DFT results

Ge(100)-(2×1):H with one H per dimer atom, etch step (*Ge)2(*GeH)GeF + HF(g) + NH3(g) → (*Ge)2GeF2 + *GeH2 + NH3(g) (HF breaking the Ge-Ge dimer bond, with NH3 as the proton's relay), cell area 1.28 nm² by r²SCAN+rVV10 (remark: this method missed its lab check on barriers) → barrier height ΔE‡ above the adsorbed pre-reaction complex 0.71 eV, transition-state energy relative to the separated reactants -0.42 eV, activation energy of the reverse reaction starting from the adsorbed products 0.53 eV, overall energy barrier (largest increase from any state to a subsequent one, including desorption) 0.71 eV
α-cristobalite SiO2(101) surface with a single-silanol density of 4.9 nm⁻², reaction O-Co(C5H5)* + H2O + H2O → O-Co(OH)* + CpH + H2O (co-reactant's ligand exchange; following O-H* + CoCp2 → O-Co(C5H5)* + CpH; the grafted Co is bonded to one O and one OH of the surface), 1.63 nm² supercell by rev-vdW-DF2//r²SCAN+rVV10 (remark: r2SCAN+rVV10 missed its lab check on barriers; a spin crossing wasn't calculated; the reference surface isn't in its lowest form; the reference surface relaxed to a lower form) → ΔE‡ (from the adsorbed state) 0.76 eV, transition-state energy relative to the separated reactants -0.73 eV, reverse reaction barrier relative to the adsorbed product state 0.72 eV, overall energy barrier including desorption (largest rise from any state to a later one) 2.03 eV
otherwise H-covered Si(001)-(2×1) with an in-plane strain of +1.5%, reaction Cl* + H* → HCl(g) (recombinative desorption) at neighbouring atoms of two dimers in one row (Si-Cl and Si-H), 2.44 nm² supercell by r²SCAN+rVV10 (remark: this method missed its lab check on barriers; a lower path may exist) → energy barrier 2.98 eV, reverse reaction barrier relative to the adsorbed product state 0.05 eV, overall energy barrier including desorption (largest rise from any state to a later one) 3.13 eV
Al0.25Ga0.75N(0001)-(2×2):H with N adatoms, reaction Mg(C5H5)2(g) + H* → MgC5H5* + C5H6(g) (exchange with a surface group; the molecule's C atom bonds to the surface group's H atom, and the rest of the molecule stays on the surface) at a surface N adatom, 1.04 nm² supercell by HSE06-D3(BJ)//r²SCAN+rVV10 (remark: not checked against measurements; a higher saddle may lie on the way; one random arrangement of the alloy; the saddle covers only a later part of the step) → barrier height with respect to the start of the path 1.47 eV, transition-state energy relative to the separated reactants 0.34 eV, reverse reaction barrier relative to the adsorbed product state 0.58 eV, overall energy barrier including desorption (largest rise from any state to a later one) 1.67 eV
alpha-AlF3 (01-12) slab with one surplus AlF3 formula unit on the surface, ligand transfer F* + AlCl(CH3)2 → CH3* + AlFCl(CH3), which hands CH3 to the added Al atom (originally bonded to 5 F; already with 2 CH3 in place of as many F), 1.92 nm² supercell by HSE06-D3(BJ)//r²SCAN+rVV10 (remark: r2SCAN+rVV10 missed its lab check on barriers; a higher saddle may lie on the way) → barrier height measured from the adsorbed state 1.77 eV, transition-state energy relative to the separated reactants -0.44 eV
Cu2O(100) surface bearing 5.6 bridging OH groups per nm², representing the native oxide of copper, reaction O-H* + Ru(EtCp)2 → O-Ru(EtCp)* + EtCpH (Ru(EtCp)2 = bis(ethylcyclopentadienyl)ruthenium), surface cell area 1.43 nm² by optB88-vdW//r²SCAN+rVV10 (remark: r2SCAN+rVV10 missed its lab check on barriers) → barrier height measured from the adsorbed state 2.20 eV, transition-state energy relative to the separated reactants 1.03 eV
amorphous Al2O3 with 7.2 OH/nm², reaction ethanedithiol → C2H5S2* + H* (by S-H scission; ethanedithiol = 1,2-ethanedithiol), surface cell area 1.11 nm² by optB88-vdW//r²SCAN+rVV10 (remark: r2SCAN+rVV10 missed its lab check on barriers; one patch of a glass that a learned potential made; the slab has a lower form) → barrier height measured from the adsorbed state 0.72 eV, transition-state energy relative to the separated reactants -0.39 eV
clean Si(001)-2×1 with one C atom at the nearest top-layer site of the same type, not bonded to the site, reaction PH3(g) → PH2* + H* (dissociative adsorption) at the two atoms of one dimer (bare Si and bare Si), 2.36 nm² supercell by rev-vdW-DF2//r²SCAN+rVV10 (remark: r2SCAN+rVV10 missed its lab check on barriers) → ΔE‡ (from the adsorbed state) 0.66 eV, transition-state energy relative to the separated reactants -0.44 eV, E_a,rev 1.72 eV
clean Ru(0001), reaction CHO2* + H2 → HCOOH + H* at a full inhibitor layer of HCOOH (bound by HCOOH → CHO2* + ½ H2; 7.6 per nm²), surface cell area 1.57 nm² by RPBE//r²SCAN+rVV10 (remark: r2SCAN+rVV10 missed its lab check on layers' densities and losses) → barrier height measured from the adsorbed state 0.76 eV, transition-state energy relative to the separated reactants 0.97 eV, ΔE, separated reactants → adsorbed products 0.71 eV, reaction energy including product desorption, relative to the separated reactants -0.23 eV, by-product desorption energy -0.94 eV
β-ZrF4(100) slab, ligand transfer F* + HI → I* + HF, which hands I to a top Zr atom (originally bonded to 6 F), 1.54 nm² supercell by ωB97M-V//r²SCAN+rVV10 (remark: r2SCAN+rVV10 missed its lab check on barriers; a lower path may exist) → barrier height measured from the adsorbed state 0.86 eV, transition-state energy relative to the separated reactants 0.26 eV, activation energy of the reverse reaction, measured from the adsorbed products 0.32 eV, overall barrier including desorption (largest rise from any state to a later one) 1.02 eV
bare NiAl(110), reaction HfCl4 → HfCl3* + Cl*, 0.92 nm² cell by optB88-vdW//r²SCAN+rVV10 (remark: r2SCAN+rVV10 missed its lab check on barriers) → barrier height measured from the adsorbed state 0.45 eV, transition-state energy relative to the separated reactants -0.99 eV
amorphous HfO2 with 6.7 OH/nm², reaction O-H* + Hf(MeCp)2Me2 → O-Hf(MeCp)2Me* + CH4 (Hf(MeCp)2Me2 = dimethylbis(methylcyclopentadienyl)hafnium) at a full inhibitor layer of bis(dimethylamino)dimethylsilane (bound by SiMe2(NMe2)2 + H* → SiC4H12N* + C2H7N; 1.7 per nm²), surface cell area 1.19 nm² by r²SCAN+rVV10 (remark: not checked against measurements; crowded by its periodic images; one patch of a glass that a learned potential made) → barrier height measured from the adsorbed state 1.69 eV
In0.25Ga0.75N(0001) with adsorbed H, reaction Mg(C5H5)2(g) + H* → MgC5H5* + C5H6(g) (exchange with a surface group; the molecule's C atom bonds to the surface group's H atom, and the rest of the molecule stays on the surface) at a surface Ga atom, H coverage of 3/4 monolayer, surface supercell of 1.11 nm² by HSE06-D3(BJ)//r²SCAN+rVV10 (remark: not checked against measurements; one random arrangement of the alloy) → E_a (relative to an intermediate) 1.31 eV, transition-state energy relative to the separated reactants -0.16 eV, activation energy of the reverse reaction starting from an intermediate 0.57 eV, overall energy barrier including desorption (largest rise from any state to a later one) 1.84 eV
Si(001)-2x1:Cl containing one Ge atom in the subsurface position right below the reaction site, reaction SiH4(g) + Cl* → H* + SiH3Cl(g) (exchange with a surface group; the two bonds swap partners) at a surface Si atom, 2.36 nm² supercell by rev-vdW-DF2//r²SCAN+rVV10 (remark: not checked against measurements) → ΔE‡ (from the adsorbed state) 1.51 eV, transition-state energy relative to the separated reactants 1.38 eV, reverse reaction barrier relative to the adsorbed product state 1.26 eV
hydroxylated (-111) surface of monoclinic ZrO2, with 4.5 bridging OH groups per nm², reaction Ru(dmbd)(CO)3 → RuC9H10O3* (in which its C bonds to the surface's O; Ru(dmbd)(CO)3 = tricarbonyl(2,3-dimethylbutadiene)ruthenium), surface cell area 1.33 nm² by HSE06-D3(BJ)//r²SCAN+rVV10 (remark: r2SCAN+rVV10 missed its lab check on barriers) → barrier height measured from the adsorbed state 1.07 eV, transition-state energy relative to the separated reactants -0.04 eV
beta-Si3N4 (0001) surface, 6.0 NH2/nm² + 6.0 NH/nm², reaction N-H* + SiH3(NSi2H6) → N-SiH3* + disilazane (first ligand exchange), 1.50 nm² supercell by ωB97M-V//r²SCAN+rVV10 with a CCSD(T) cluster correction (remark: r2SCAN+rVV10 missed its lab check on barriers; a higher saddle may lie on the way; a lower path may exist) → ΔE‡ (from the adsorbed state) 1.14 eV, transition-state energy relative to the separated reactants 0.59 eV, reverse reaction barrier relative to the adsorbed product state 1.21 eV, overall energy barrier including desorption (largest rise from any state to a later one) 1.14 eV